revPBE gives ScSnSe2I (I-4m2) (+2% uniaxial strain along [001]) a strain energy of 2.162 meV per atom and a stress along the uniaxial loading direction (positive for tension) of 0.996 GPa. DFT-PBE predicts that ZnSnPAs (Pmm2) has a V/N of 24.6 Å³ per atom. DFT (LDA) gives MgSnN$_2$ (magnesium tin nitride) (R3m, #160) (+3% (11-20) biaxial strain, out-of-plane dimension fixed) a strain energy of 20.89 meV per atom and a ⟨σ$_∥$⟩ (tension positive) of 7.469 GPa. DFT-PBEsol predicts that W3ReS8 (P-6m2) (at 0.5 GPa) has a theoretical band gap of 0.00 eV. DFT-PBE predicts that WCs$_4$TeO$_6$ (P3, #143) (remark: doubtful) has a CBM effective mass of 3.35 mₑ. DFT-PBE predicts that ordered Sn$_{0.375}$Ge$_{0.625}$ (P3m1, #156) has a formation energy of 0.09 eV per atom. rev-vdW-DF2 gives Ge$_4$Si$_3$C (Pm, #6) a mean density of states in a window of roughly ±0.2 eV centred on E$_F$ of 0.136 states/eV per atom. DFT-PBE predicts that a 2D sheet of CdMnCl$_4$ (cadmium manganese chloride) (uniaxial ΔL/L$_0$ = -1% along the in-plane direction orthogonal to a shortest lattice vector) (remark: doubtful) has a directionally averaged hole effective mass (harmonic mean) of 1.579 mₑ.